Computed values

Crystal, Case, Theory, Remark, Result
N-decorated O vacancy near the interface of amorphous HfO2 on amorphous In3GaZn2O8, 0.5 Å into the amorphous In3GaZn2O8 from interface 1, HISS, one site in one model; a metastable level in HSE06; the same calculation in HSE06 missed its lab check, "E(+1/0) − EV, with EV of amorphous In3GaZn2O8 1.70 eV"
Mg_In point defect close to the interface of amorphous Al2O3 on amorphous In3GaZn2O8, 2.4 Å into the amorphous In3GaZn2O8 from interface 1, HSE06 hybrid DFT, one site in one model; the glass itself may hold the carrier; includes a wider rearrangement of the stack; this method missed its lab check, "E(+1/-1) − EV, with EV of amorphous In3GaZn2O8 1.44 eV"